DFT-PBEsol run on Sc₃YAl₂N₆ (space group Pmm2) finished: directionally averaged hole effective mass (harmonic mean) = 0.386 m0
PET-OMat-S (machine-learned potential) run on K₂TaNbO₆ (space group P4/mmm), +1.5% uniaxial deformation along [100] finished: atomic volume = 13.3 A^3/atom
SevenNet-l3i5 (machine-learned potential) run on BiRuAl₂O₆ (space group R3) finished: lowest optical phonon frequency at Γ (imaginary shown as negative) = 121.2 1/cm
EAM (force field) run on Fe₂PdPtNi₄ (space group Pmm2) finished: bulk modulus = 168 GPa